First-principles data

r2SCAN+rVV10 gives a cubic Cu₃Au(100)/L-Mg₂NF(001) stack a shortest distance across of 1.97 Å and an interface dipole of 1.81 eV. r2SCAN+rVV10 predicts that P21/m MoTe2(001) on Pm-3m SrTiO3(110) has a shortest distance across of 2.95 Å and an interface dipole of -0.0414 eV.